First-principles data

wurtzite beryllium telluride by HSE06@PBE → calculated bandgap 2.8 eV [experiment: BeTe (zinc blende, F-43m): band gap 2.8 eV (300 K, indirect, optical reflection)]